DFT results

r2SCAN run on Al5GaRh6 (No. 65), (001) surface plane, terminated by a half layer of GaAl2, with 3 Rh beneath finished: Δz of surface Al (positive away from the slab center) = -0.24 Å, Δz of surface Ga (positive away from the slab center) = -0.19 Å
r2SCAN run on Bi2Y2O7 (No. 4), (10-1) surface plane, O-terminated, with Bi beneath finished: Δz of surface O (positive away from the slab center) = -0.15 Å
r2SCAN run on MoFeSr2O6 (No. 87), (101) surface plane, terminated by a half layer of Fe, with O beneath finished: Δz of surface Fe (positive away from the slab center) = -0.55 Å
r2SCAN run on NiCrB3 (No. 63), (110) surface plane, Cr-terminated, with Ni beneath finished: Δz of surface Cr (positive away from the slab center) = -0.12 Å
r²SCAN+rVV10 run on SnPbTe2 (No. 166), (10-11) surface plane, terminated by a half layer of Sn, with Te beneath finished: Δz of surface Sn (positive away from the slab center) = -0.37 Å
r2SCAN run on In2PdBa (No. 63), (001) surface plane, In-terminated, with BaPd beneath finished: Δz of surface In (positive away from the slab center) = -0.12 Å
r²SCAN+U run on orthorhombic FeYO3 (No. 62), (100) surface plane, terminated by 2 O, with Y beneath finished: Δz of surface O (positive away from the slab center) = -0.25 Å
r2SCAN run on Zn12Pt7 (No. 55), (010) surface plane, PtZn-terminated, with Zn beneath finished: Δz of surface Zn (positive away from the slab center) = 0.03 Å, Δz of surface Pt (positive away from the slab center) = -0.18 Å
r2SCAN run on TiIrSi (Pnma), (001) surface, ending in Ti over Si finished: Δz of surface Ti (positive away from the slab center) = -0.16 Å
r2SCAN run on Ga4Ba3O9 (No. 2), (001) surface plane, Ga-terminated, with 3 O, Ba and BaGaO beneath finished: Δz of surface Ga (positive away from the slab center) = -0.36 Å
r²SCAN+rVV10 run on Sr3Te2Se (No. 164), (10-11) surface plane, terminated by a half layer of Se, with Sr beneath finished: Δz of surface Se (positive away from the slab center) = -0.20 Å
r²SCAN+rVV10 run on MgBr2 (P-3m1), (10-10) surface, ending in Br over Mg finished: Δz of surface Br (positive away from the slab center) = 0.22 Å
r2SCAN run on La2CaC (No. 164), (10-10) surface plane, La-terminated, with CaC beneath finished: Δz of surface La (positive away from the slab center) = -0.13 Å
r2SCAN run on Hägg carbide (Fe5C2), (100) surface plane, terminated by a half layer of Fe, with Fe and C beneath finished: Δz of surface Fe (positive away from the slab center) = -0.14 Å
r2SCAN run on BaRhIn2 (Cmcm), (100) surface, ending in BaRhIn2 over BaRhIn2 finished: Δz of surface Ba (positive away from the slab center) = 0.07 Å, Δz of surface Rh (positive away from the slab center) = -0.28 Å, Δz of surface In (positive away from the slab center) = -0.03 Å
r2SCAN run on SnPtO4 (No. 109), (100) surface plane, O-terminated, with PtSnO2 beneath finished: Δz of surface O (positive away from the slab center) = 0.01 Å